At the r²SCAN level, La2Cu2Sn [Cmmm] shows an enthalpy of formation of -0.47 eV/atom.